r2SCAN on HSE06 geometries gives a vacancy of P next to interstitial H in zinc-blende GaP (space group F-43m) (charge +1, spin 1/2, about Cs symmetry, nucleus: P with 4 Ga at 2.34 to 2.36 Å, 2.34 Å from the atom with the most spin) (remark: this charge is never the stable one; the isotropic part lacks core polarization) a ³¹P isotropic hyperfine interaction a$_{iso}$ of 113 MHz and a b(³¹P) (A∥ = a + 2b) of 20.4 MHz. r2SCAN on HSE06 geometries predicts that a substitutional Mg impurity at the In site paired with a missing P atom in cubic indium phosphide (space group F$\bar{4}$3m) (charge +1, spin 1/2, about C3v symmetry, nucleus: P with 4 In at 2.55 to 2.56 Å, 6.31 Å from the atom with the most spin, mean of 6 alike) (remark: this charge is never the stable one; the isotropic part lacks core polarization) has a ³¹P isotropic hyperfine interaction a$_{iso}$ of 14.3 MHz and a b(³¹P) (A∥ = a + 2b) of 1.40 MHz.